the reaction Al(dmap)(CH3)2* → Al(CH3)2* + dmap* on Al/Cu-terminated θ-CuAl2(101) (dmap: 1-dimethylamino-2-propoxide) was studied in rev-vdW-DF2 (remark: DFT didn't follow the whole path), where its aluminum-oxygen distance in the activated complex (bond being broken) equals 3.13 Å, its rigid-slab imaginary frequency at the first-order saddle point, given as a positive number equals 62 1/cm, its Bader charge on the adsorbate in the transition state (net) equals -0.49 e and its ZPE correction to the forward barrier equals -0.04 eV.